First-principles data

crystal & symmetry & case & measured & method & remark & calculated min. direct gap [eV] \\
\hline
cubic HfNiGe & F-43m, cubic & -3.6% (001) biaxial strain, out-of-plane dimension fixed & - & HSE03 & - & 1.334 \\
3C-SiC & F-43m, cubic & - & smallest direct gap 6.0 eV (cubic, 300 K) & DFT-LDA & - & 4.533 \\
NaCl-type BaS & - & (001) in-plane biaxial strain of +1.6% & unstrained BaS (NaCl type, Fm-3m): smallest direct gap 3.94 eV (single crystal, 2 K, direct gap at X point) & DFT (PBE) & - & 2.281 \\
AlN & - & - & band gap 6.23 eV (wurtzite) & PBEsol+D3(BJ) & - & 4.204 \\
Li2CN2 & I4/mmm & - & - & GW (G₀W₀@PBE) & - & 5.837 \\
rhombohedral GaBAs2 & R3m, rhombohedral & (0001) in-plane biaxial strain of +0.8% & - & r2SCAN meta-GGA & - & 0.532 \\
trigonal CaGaSiH & P3m1, trigonal & - & - & HSE06 hybrid DFT & - & 1.812 \\
trigonal AlB2N2P & P3m1, trigonal & - & - & DFT (PBE) & doubtful: the gap is so narrow that the bands may be crossed or inverted & 1.377 \\